First-principles data

[optB88-vdW] ruthenium cobalt silicide (RuCoSi2) (space group P4/mmm), (110) face, 6.1 Å film: density of states within about 0.2 eV of the Fermi level = 0.407 states/eV per atom
[optB88-vdW] gallium antimonide (GaSb): volume = 30.4 Å³/atom
[DFT (PBEsol)] As5 In6 P1 (space group Cm), neutral In-site vacancy (site 3 of 6), 36-atom cell, from the pure elements: defect formation energy = 3.23 eV
[DFT (PBEsol)] ThMn2Ge2 (space group I4/mmm): calculated band gap = 0.00 eV
[LDA (VWN)] titanium niobium silicide (TiNbSi2) (space group Immm): density of states within about 0.2 eV of the Fermi level = 0.498 states/eV per atom, mean Fermi velocity = 5.216 10⁵ m/s
[DFT (PBEsol)] tantalum niobium tungsten silicide (TaNbW2Si8) (space group Cmm2), (010) face, 8.0 Å film: mean distance to the nearest neighbour = 2.530 Å, distance between the film's outermost nuclei = 6.422 Å, shortest distance between two atoms = 2.512 Å
[MACE-MPA-0 (machine-learned potential)] Ge3 Si2 Sn1 (space group P3m1): shear modulus (Hill average) = 29.99 GPa, Young's modulus (Hill average) = 78.04 GPa, elastic constant C11 = 107.3 GPa, elastic constant C12 = 44.19 GPa, elastic constant C13 = 42.29 GPa, elastic constant C33 = 117.4 GPa
[PBE+D4] Bi1 Sb3 Te6 (space group Cm), neutral antisite Bi on the Te sublattice (site 2 of 6), 30-atom cell, from the pure elements: defect formation energy = 0.53 eV